DFT results

B3LYP-D4/C-PCM with 12 explicit outer waters run on aqueous [Bi(C2O4)(H2O)6]⁺, square antiprismatic, singlet, ligand bound by 2 carboxyl O; ligand, in any protonation state: oxalate finished: dav(Bi–O_carboxyl) = 2.353 angstrom, average Bi–OH₂ bond length = 2.602 angstrom, hydrogen-bond number NHB (donor: solute, acceptor: outer waters) = 12, number of solute–outer water hydrogen bonds with the solute as acceptor = 6